Calculations on NiCo2GeSi2 (P4mm, #99) (at the lattice parameters of RuCo2GeSi2) with HISS yield a density of states N(E) averaged over approximately EF ± 0.2 eV of 0.184 states/eV per atom, a spin polarization P close to the Fermi level of 30.40 % and a largest on-site spin moment of 1.212 μ_B.